Computed values

## ordered AgIn0.5Ga0.5TeSe in C2, No. 5
r2SCAN, without spin-orbit coupling, at 300 K results
density-of-states mass of the electrons: 0.08 mₑ
density-of-states mass of the holes: 1.17 mₑ

## CdZr(AsO4)2 in I-4m2
r2SCAN+rVV10 results
density-of-states mass of the electrons: 0.43 mₑ
density-of-states mass of the holes: 3.21 mₑ
electrons' least distance to the next band, among the states near their edge: 0.99 eV
electron mass in the lightest direction: 0.40 mₑ
electron mass in the heaviest direction: 0.47 mₑ
distance from the electrons' edge to the other spin's: 0.00 eV